Calculated properties

DFT-r2SCAN predicts that Si on Ga's site with added H near the interface of pseudomorphic Al0.25Ga0.75N on GaN(0001) (3.6 Å into the GaN from interface 1, the Ga face, (0001), of GaN against Al0.25Ga0.75N) (remark: one site in one model; not checked against measurements) has a ΔE_b (positive if bound) with respect to H_i 5.3 Å deep in the GaN, E_F = E_CBM(GaN) of 0.64 eV.